Simulation summary

## reaction ScCl2(NiPr2)(g) + e⁻ → ScCl(NiPr2)⁻(g, rearranged) + Cl(g)
B2GP-PLYP-D3(BJ)//ωB97X-D3(BJ) results
remark: not checked against measurements
0 K thermochemical threshold energy: 4.67 eV

## amorphous Ga-Zn oxide (Ga:Zn = 1:5), H atom (neighbours Zn at 1.67 Å (which has 3 O), Zn at 1.69 Å (3 O); nearest O at 2.79 and 2.87 Å) at an O vacancy holding one H (charge 0; as H on metal; the missing O was bonded to 1 Ga and 2 Zn; nearest metals Ga at 1.8 Å, Zn at 1.9 Å, Zn at 1.9 Å, Zn at 3.2 Å and Zn at 3.3 Å)
LAK on r2SCAN geometries results
remark: not checked against measurements; a learned potential made the glass; it may ionize in a larger cell; this form is never the stable one in HSE06
¹H isotropic hyperfine parameter a: 139 MHz
A_min(¹H) (hyperfine principal value of smallest magnitude): 136 MHz
¹H hyperfine coupling tensor principal component (intermediate in magnitude): 137 MHz
principal value of A(¹H) with the largest magnitude: 146 MHz

## clean, 2×1-reconstructed (001) face of germanium, band of the bend of GeH bonded to B and two Ge (mixed with the rock of BH2 bonded to two Ge; the higher in wavenumber of 2 such; one mode per cell) at the reacting site after the step BH3(g) → BH2* + H* (at the two atoms of one dimer (bare Ge and bare Ge)), 2.6 nm² cell
rev-vdW-DF2 results
remark: other bonds also changed, which the equation doesn't show; the product may have lower forms
harmonic frequency: 514 cm^-1

## adsorbate-free Ta(110), C atom (bonded to 3 H and C) of intact adsorbed EtSH, coverage 0.81 per nm²
r2SCAN+rVV10 results
remark: at best metastable, as a reacted form is lower
C–H bond length: 1.09 angstrom
C–C bond length: 1.51 angstrom
vertical distance above the highest heavy atom of the adsorbate-free surface: 4.1 angstrom

## Mg/Os(0001) (single adatom)
transition-state theory on PBEsol with r2SCAN+rVV10's prefactor results
remark: the same calculation in r2SCAN+rVV10 missed its lab check on barriers
rate constant k_hop(25 °C) per path, easiest direction: 7.2e+10 s⁻¹

## Al solutes at the symmetric Σ3 (111)[1-10] tilt boundary in bcc W, substituting for W, 1.44 solute atoms per nm²
r2SCAN + Landauer transport results
remark: this method missed its lab check on pure metals' clean boundaries; the functionals differ widely on the added resistance; may not be converged
change in specific resistance relative to the clean grain boundary: 0.15 fΩ m²
area-specific resistance: 1.62 fΩ m²
mean electron reflection probability: 57.8 %
G/A (Landauer): 0.3574 ×10¹⁵ S/m²

## one Ca adatom on free-standing monolayer h-BN with a four-atom hole (one N and its three neighbours) whose 6 rim atoms each carry one H, where it lands, in a periodic sheet of 74 atoms
r2SCAN+rVV10 results
HOMO energy relative to the vacuum level on the atom's side: -3.53 eV
LUMO energy referenced to vacuum at the atom-bearing face: -1.84 eV

## gaseous SiH2(NHtBu), name: (tert-butylamido)dihydridosilicon
binary-encounter-Bethe (BEB) theory on G0W0 levels//ωB97X-D3(BJ) results
remark: not checked against measurements
total cross section for ionization by electron impact at 8 eV: 0.102 Å²
total cross section for ionization by electron impact at 10 eV: 0.472 Å²
total cross section for ionization by electron impact at 12 eV: 1.02 Å²
total cross section for ionization by electron impact at 15 eV: 2.92 Å²
total cross section for ionization by electron impact at 20 eV: 7.15 Å²
total cross section for ionization by electron impact at 30 eV: 13.2 Å²